Calculated properties

| formula | space group | case | functional | remark | ΔEf [eV/atom] | lab value |
|---|---|---|---|---|---|---|
| YSc2Al2N5 | R3m | - | PET-OMAD-S (machine-learned potential) | - | -1.63 | - |
| ScSCl | Pmmn | - | r²SCAN+D3(BJ) | - | -2.37 | - |
| CrAl4 | I4/m | in the ferromagnetic phase | DFT (r2SCAN) | doubtful: it relaxed to a cell whose proportions differ from the given one's by over 8% | -0.09 | CrAl4 (ε): formation enthalpy -85.9 kJ/mol |
| MnIr2Ga4 | R-3m | - | MACE-MPA-0 (machine-learned potential) | - | -0.41 | - |
| Ag7Ga | Fmmm | - | OFR2 | - | -0.01 | - |
| Cu3O2 | R-3m | - | RPA@r²SCAN | doubtful: it includes the strain energy of another functional's geometry | -0.45 | - |
| SrHOI | C2/m | - | DFT (r2SCAN) | - | -2.11 | - |
| YAl12 | Fm-3m | - | SCAN | doubtful: it includes the strain energy of another functional's geometry | 0.31 | - |
| Cu2CoGeTe4 | I-42m | - | DFT (r2SCAN) | not the ground state | -0.11 | - |
| Sn3Ge5Se2Te6 | Cm | - | DFT-PBEsol | - | -0.19 | - |
| RbInBiH | P3m1 | - | hybrid DFT (HSE06) | - | -0.28 | - |
| Na2Bi2O2SSe | Cm | - | DFT (r2SCAN) | - | -1.06 | - |